Computed values

Task: estimate the r2SCAN+U result for CrTi(BO3)2 (R-3, no. 148).
Answer: net magnetic moment 0.00 μB/atom

Task: estimate the r²SCAN result for TlAgF6 (R-3).
Answer: net magnetic moment 0.00 μB/atom

Q: What does r²SCAN give for Ho4Sc2O9 (C2/m, no. 12) (remark: 4f moments left out)?
A: The net magnetic moment is 0.00 μB/atom.

Task: estimate the r²SCAN result for WFe2Co3Al4 (R-3m, no. 166).
Answer: net magnetic moment 0.00 μB/atom

Task: estimate the r²SCAN result for BaCdAs (Cmcm, no. 63).
Answer: net magnetic moment 0.00 μB/atom

Task: estimate the r2SCAN+rVV10 result for TlLuTe2 (R-3m, no. 166).
Answer: net magnetic moment 0.00 μB/atom

Q: What does GGA-PBE give for Li4I3Br (I-42m, no. 121)?
A: The net magnetic moment is 0.00 μB/atom.

Task: estimate the r2SCAN+rVV10 result for LiZr3S6 (R-3, no. 148).
Answer: net magnetic moment 0.00 μB/atom

Task: estimate the r²SCAN result for UAu2Bi7 (C2/m, no. 12).
Answer: net magnetic moment 0.00 μB/atom

Task: estimate the r2SCAN+U result for KFeO3 (I4_132, no. 214).
Answer: net magnetic moment 0.00 μB/atom

Q: What does r2SCAN+U give for MnCrIr2O5F3 (Pca2_1, no. 29) (remark: the magnetic order is undecided)?
A: The net magnetic moment is 0.00 μB/atom.

Task: estimate the r2SCAN+rVV10 result for BaMnPF (P4/nmm).
Answer: net magnetic moment 0.00 μB/atom

Task: estimate the GGA-PBE result for BaMgHgSb2 (P3m1, no. 156).
Answer: net magnetic moment 0.00 μB/atom

Task: estimate the GGA-PBE result for ZrBr (zirconium(I) bromide) (P2_1/m, no. 11).
Answer: net magnetic moment 0.00 μB/atom

Q: What does r2SCAN+D4 give for (SBr3)(BBr4) (R3m, no. 160)?
A: The net magnetic moment is 0.00 μB/atom.

Q: What does r²SCAN give for Ba5La3As6 (P1)?
A: The net magnetic moment is 0.00 μB/atom.